Calculated properties

Crystal  Symmetry  Method  Result
LiLa2TcO6  P21/c  r2SCAN  electron effective mass 3.50 m_0
GaCoTaLi  No. 216  r2SCAN with spin–orbit coupling  spin-orbit-induced spin splitting in the valence band 160 meV; conduction-band spin splitting 0.00 meV; conduction-band spin-splitting coefficient α 0.07 eV Å